{"compound": "the gas-phase ion-pair formation e⁻ + HfCl2(OH)2 → HfCl2(OH)⁺ + OH⁻ + e⁻", "method": "r²SCAN-D4//ωB97X-D3(BJ)", "remark": "not checked against measurements", "thermochemical reaction threshold ΔE(0 K) [eV]": 11.37}
{"compound": "gas-phase DI process e⁻ + SbO2(OH) → 2e⁻ + SbO2⁺ + OH", "method": "PBE0-D3(BJ)//ωB97X-D3(BJ)", "remark": "not checked against measurements; a ground state's spin is unsure", "thermochemical reaction threshold ΔE(0 K) [eV]": 12.65}
{"compound": "appearance of F⁺ from gaseous MoF2(OH) under electron impact (co-products: MoF(OH) + 2 e⁻)", "method": "CCSD(T)//ωB97X-D3(BJ)", "remark": "not checked against measurements", "thermochemical reaction threshold ΔE(0 K) [eV]": 22.80}
{"compound": "GeH(C2H4)⁻ + H dissociation channel of electron attachment to an isolated GeH2(C2H4) molecule", "method": "B2GP-PLYP-D3(BJ)//ωB97X-D3(BJ)", "remark": "not checked against measurements", "thermochemical reaction threshold ΔE(0 K) [eV]": 1.32}
{"compound": "gas-phase ion-pair formation e⁻ + MoCpH2 → MoH2⁺ (rearranged) + Cp⁻ + e⁻", "method": "r²SCAN-D4//ωB97X-D3(BJ)", "remark": "not checked against measurements", "thermochemical reaction threshold ΔE(0 K) [eV]": 8.86}
{"compound": "gas-phase dissociative ionization e⁻ + dmamp → CH2NMe2⁺ + Me2CO + 2 e⁻", "system": "parent molecule: 1-dimethylamino-2-methyl-2-propoxyl radical", "method": "B2GP-PLYP-D3(BJ)//ωB97X-D3(BJ)", "remark": "not checked against measurements", "thermochemical reaction threshold ΔE(0 K) [eV]": 5.02}
{"compound": "the gas-phase dissociative ionization e⁻ + CH2tBu → Me2C=CH2 + CH3⁺ + 2 e⁻", "system": "parent molecule: neopentyl radical", "method": "ωB97M-V//ωB97X-D3(BJ)", "remark": "not checked against measurements", "thermochemical reaction threshold ΔE(0 K) [eV]": 10.57}
{"compound": "reaction PbOCl(g) + e⁻ → PbCl⁺(g) + O⁻(g) + e⁻", "method": "B2GP-PLYP-D3(BJ)//ωB97X-D3(BJ)", "remark": "not checked against measurements", "thermochemical reaction threshold ΔE(0 K) [eV]": 8.59}